formula & symmetry & case & theory & calculated band gap [eV] \\
\hline
Ce1 Hf3 Si4 & Pm & +1% strain applied along the [100] axis & WC & 0.00 \\
ordered Ge0.25Si0.75O2 & P-4 & +1% biaxial strain parallel to (001) & PW91 & 5.01 \\
Mo1 O5 Zr1 & I4mm & pressurized to 8 GPa & HSE06@PBE & 2.82 \\
Al2 Ga2 N1 P3 & Pm & shear strain of +4.5% between the [010] and [001] directions & PBE & 0.00 \\